First-principles data

Within DFT (r2SCAN), a (116)-oriented surface of LiCoMn<sub>2</sub>S<sub>4</sub> (I-42m) is found to have a surface formation energy of 0.73 J/m².
Within r2SCAN+rVV10, a (110)-oriented surface of In<sub>2</sub>GeSe<sub>4</sub> (C2/m) is found to have a surface formation energy of 0.37 J/m².
A (100)-oriented surface of Nb<sub>6</sub>NiAl (Pm-3) was studied in DFT (r2SCAN), where its surface formation energy equals 2.36 J/m².
The (101) surface of Al2Ge2O7 (P2/m) was studied in DFT (r2SCAN), where its surface formation energy equals 1.22 J/m².
Within r2SCAN+D4, a (301)-oriented surface of LiHgBi (Pnma) is found to have a surface formation energy of 0.40 J/m².
Within DFT (r2SCAN), a (102)-oriented surface of MgTi<sub>5</sub>Cr<sub>6</sub>Ge<sub>6</sub> (Amm2) is found to have a surface formation energy of 1.82 J/m².
Within DFT (r2SCAN), a (10-14)-oriented surface of CuOsO<sub>3</sub> (R-3c) is found to have a surface formation energy of 1.13 J/m².
Within DFT (r2SCAN), a (013)-oriented surface of Nb<sub>2</sub>V<sub>4</sub>InSn (Amm2) is found to have a surface formation energy of 1.83 J/m².
A (01-1)-oriented surface of ordered Sb<sub>2</sub>Se<sub>0.75</sub>S<sub>2.25</sub> (P-1) was studied in r2SCAN+rVV10, where its surface formation energy equals 0.29 J/m².
Within r2SCAN+rVV10, the (001) surface of Ca8FeBi3ON2 (P4/mmm) is found to have a surface formation energy of 0.80 J/m².
A (0001)-oriented surface of BiHg<sub>3</sub>Se<sub>4</sub>Br (P6<sub>3</sub>mc) (same orientation, cut at a different position) was studied in r2SCAN+rVV10 (remark: may be polar), where its surface formation energy equals 0.33 J/m².
Within DFT (r2SCAN), a (11-1)-oriented surface of Cu<sub>4</sub>Ti<sub>3</sub>O<sub>8</sub> (P2/m) is found to have a surface formation energy of 0.66 J/m².
Within DFT (r2SCAN), the (001) surface of La6CoIn2 (I4/mmm) (no spin) is found to have a surface formation energy of 0.59 J/m².
The (0001) surface of CaC2 (R-3m) was studied in DFT (r2SCAN), where its surface formation energy equals 0.42 J/m².
A (001)-oriented surface of HgMn<sub>4</sub>Te<sub>4</sub> (P4/nmm) was studied in r2SCAN+rVV10, where its surface formation energy equals 0.15 J/m².
Within r2SCAN+rVV10, a (-122)-oriented surface of CdBr<sub>2</sub>Cl<sub>3</sub> (P1) (remark: perhaps lowered by a distortion) is found to have a surface formation energy of 0.24 J/m².
Within DFT (r2SCAN), a (20-1)-oriented surface of V<sub>5</sub>CrGa<sub>3</sub>N<sub>3</sub> (C2/m) is found to have a surface formation energy of 1.78 J/m².
Within DFT (r2SCAN), a (110)-oriented surface of Ca<sub>4</sub>ScAsS<sub>4</sub> (P4/nmm) is found to have a surface formation energy of 0.54 J/m².
The (021) surface of TmB18C3 (Imm2) was studied in DFT (r2SCAN) (remark: may be polar), where its surface formation energy equals 3.15 J/m².
The (110) surface of Na2BeO2 (Ibam) was studied in DFT (r2SCAN), where its surface formation energy equals 0.81 J/m².
A (010)-oriented surface of RbTiTe<sub>2</sub> (C2/c) was studied in DFT (r2SCAN), where its surface formation energy equals 0.08 J/m².
Within DFT (r2SCAN), a (1-31)-oriented surface of Gd<sub>3</sub>Y<sub>13</sub>O<sub>23</sub> (P1) is found to have a surface formation energy of 1.02 J/m².
Within DFT (r2SCAN), the (21-31) surface of Zr3TaOs3Si2 (P-62m) is found to have a surface formation energy of 2.50 J/m².
Within DFT (r2SCAN), the (21-30) surface of YFe3Co2 (P6/mmm) is found to have a surface formation energy of 2.05 J/m².
A (101)-oriented surface of La<sub>2</sub>Be<sub>2</sub>GeSi (Imm2) was studied in DFT (r2SCAN), where its surface formation energy equals 1.34 J/m².
Within DFT (r2SCAN), a (01-12)-oriented surface of CaMnZnP<sub>2</sub> (P3m1) is found to have a surface formation energy of 0.89 J/m².
Within DFT (r2SCAN), the (100) surface of Mn4Ni3Al (Imm2) is found to have a surface formation energy of 1.95 J/m².
Within DFT (r2SCAN), a (0001)-oriented surface of Na<sub>6</sub>Cd<sub>2</sub>O<sub>2</sub>(O<sub>2</sub>)<sub>3</sub> (R3m) (remark: may be polar) is found to have a surface formation energy of 0.65 J/m².
A (111)-oriented surface of MnIrSi (Pnma) was studied in DFT (r2SCAN), where its surface formation energy equals 2.00 J/m².
Within DFT (r2SCAN), a (111)-oriented surface of Y<sub>9</sub>Fe<sub>4</sub>Ni<sub>2</sub> (P-1) is found to have a surface formation energy of 1.11 J/m².
Within DFT (r2SCAN), a (111)-oriented surface of Mo<sub>2</sub>N (Fd-3m) is found to have a surface formation energy of 2.31 J/m².
A (110)-oriented surface of LuCo<sub>2</sub>Zn<sub>4</sub> (I4/mmm) was studied in DFT (r2SCAN), where its surface formation energy equals 1.43 J/m².